Computed values

- Sn3GeSi2 in P-1: DFT-HSE06 energy of mixing from Ge2Si and Sn2Si in the Imma structure 9.793 meV/atom
- SnGeSi in Cm: TM (remark: doubtful: it includes the strain energy of another functional's geometry) energy of mixing from Ge2Si and Sn2Si in the Imma structure 8.274 meV/atom